Calculations on an atomically thin sheet of CrNbTe4 (under an in-plane biaxial strain of +2%) with GGA-PBE yield a mean distance to the nearest neighbour of 2.746 Å, a height between the outermost atoms of 3.523 Å, a shortest distance from Cr to its first shell of neighbours of 2.733 Å and a longest distance from Cr to its first shell of neighbours of 2.735 Å.
With WC, we obtain for Pt2PdRuSi4 (space group Pm, monoclinic) a density of states within about 0.2 eV of the Fermi level of 0.280 states/eV per atom.
With r²SCAN, we obtain for MnFe3 (space group Pmm2, orthorhombic) (biaxially strained by -0.8% in the (010) plane) a density of states within about 0.2 eV of the Fermi level of 1.077 states/eV per atom, a mean Fermi velocity of 3.153 10⁵ m/s, an energy relative to the unstrained cell of 2.979 meV/atom and a mean in-plane stress, positive in tension of -5.874 GPa.
With LDA, we obtain for WMoCo6 (space group P-6m2) a magnetic moment of 0.10 μB per atom.
With rVV10, we obtain for Ti2GaAl (space group P4/mmm) (+3% uniaxial strain along [110]) a density of states within about 0.2 eV of the Fermi level of 0.845 states/eV per atom and a mean Fermi velocity of 3.431 10⁵ m/s.
With PBE+D3(BJ), we obtain for ordered WSe1.25Te0.75 (space group P3m1, trigonal) a lattice constant a of 3.359 Å, a lattice constant c of 26.32 Å, a density of 9.768 g/cm³ and a mean distance to the nearest neighbour of 2.602 Å.
With r²SCAN, we obtain for ordered WSe1.5Te0.5 (space group P3m1, trigonal) (biaxially strained by +0.5% in the (0001) plane) a hole mass (harmonic mean over directions) of 0.952 m_e.
With r²SCAN, we obtain for MoSiC2 (space group P3m1, trigonal) a formation energy of 0.13 eV per atom.
With r²SCAN, we obtain for Zr3TaSi8 (space group C222, orthorhombic) a calculated band gap of 0.00 eV.
Calculations on Hf5Zr5Pt6 (space group Amm2) with PET-MAD-S 1.6 (machine-learned potential) yield a volume of 19.6 Å³ per atom.
With r²SCAN, we obtain for SiTa (space group I-4m2) a density of states within about 0.2 eV of the Fermi level of 0.459 states/eV per atom and a mean Fermi velocity of 7.131 10⁵ m/s.
Calculations on ZrCo6Ge3Si3 (space group P-6m2) with MS2 (remark: doubtful: it includes the strain energy of another functional's geometry) yield a formation energy of -0.47 eV per atom.
With GGA-PBE, we obtain for Lu2Mn5Ga9 (space group I4/mmm) a volume of 15.9 Å³ per atom.
Calculations on RbTiSSe (space group Pmm2, orthorhombic) with GGA-PBE yield a density of states within about 0.2 eV of the Fermi level of 0.614 states/eV per atom, a mean Fermi velocity of 1.132 10⁵ m/s, a spin polarisation near the Fermi level of 99.75 % and a largest spin moment on one atom of 0.993 μB.
With GGA-PBE, we obtain for hexagonal FeNiGe (biaxially strained by +1.6% in the (11-20) plane) a density of states within about 0.2 eV of the Fermi level of 0.812 states/eV per atom, a spin polarisation near the Fermi level of -47.46 %, a largest spin moment on one atom of 2.351 μB, an energy relative to the unstrained cell of -0.693 meV/atom and a mean in-plane stress, positive in tension of 1.456 GPa.
Calculations on Si4Ge3C (space group P-43m) with SevenNet-0 (machine-learned potential) yield a volume of 18.4 Å³ per atom.